Computed values

h-BN in P63/mmc, vacancy of B, at the measured lattice, charge -2, spin 1/2, about Cs symmetry, nucleus: B with 3 N at 1.39 to 1.47 Å, 1.39 Å from the atom with the most spin, mean of 2 alike by HSE -> C_Q(¹¹B) 3.56 MHz, asymmetry of the EFG tensor 0.40, N↑ − N↓ in the atom's Voronoi cell -0.004 electrons, local s-channel spin population (PAW-sphere projection) -0.002 electrons, PAW-sphere p spin population of the atom -0.008 electrons